{"compound": "Ta3W4Mo", "space_group": "No. 123", "method": "HSE06", "average DOS within approximately ±0.2 eV of the Fermi level [states/eV per atom]": 0.436}
{"compound": "Y4CoCu3", "space_group": "No. 25", "system": "substitutional nickel on the cobalt site, 1 in 4", "method": "PBEsol", "energy of substitution [eV]": -0.6}